{"formula": "CuHfTi", "sg": "P4/mmm", "xc": "PET-MAD-S 1.6 (machine-learned potential)", "shear modulus (Hill average) [GPa]": 55.12, "Young's modulus (Hill average) [GPa]": 142.4, "elastic constant C11 [GPa]": 177.7, "elastic constant C12 [GPa]": 66.49, "elastic constant C13 [GPa]": 96.57, "elastic constant C33 [GPa]": 148.7}
{"formula": "CoPtSnU2", "sg": "Pmc21", "xc": "SevenNet-0 (machine-learned potential)", "remark": "doubtful: it relaxed to a cell whose proportions differ from the given one's by over 8%", "shear modulus (Hill average) [GPa]": 29.39, "Young's modulus (Hill average) [GPa]": 81.83, "highest zone-centre vibration of the computed cell [cm⁻¹]": 223.5, "energy of mixing from U2Co2Sn and U2Pt2Sn in the P4/mbm structure [meV/atom]": -2.514, "Poisson's ratio (Hill average)": 0.392, "longitudinal speed of sound in a polycrystal [km/s]": 3.388}
{"formula": "S5SeSn2Zr", "sg": "Cm", "xc": "rVV10", "shear modulus (Hill average) [GPa]": 18.11, "Young's modulus (Hill average) [GPa]": 46.20, "Poisson's ratio (Hill average)": 0.275}
{"formula": "K2PdSe2", "sg": "Cmc21", "xc": "r²SCAN", "shear modulus (Hill average) [GPa]": 11.92, "Young's modulus (Hill average) [GPa]": 31.67, "Poisson's ratio (Hill average)": 0.328, "longitudinal speed of sound in a polycrystal [km/s]": 3.384, "transverse speed of sound in a polycrystal [km/s]": 1.711, "elastic Debye temperature [K]": 188.2}